Computed values

formula; space group; case; functional; energy of substitution [eV]
YPtP; P-6m2; Sc substituting for Y, 1 in 12; DFT-PBEsol; 0.6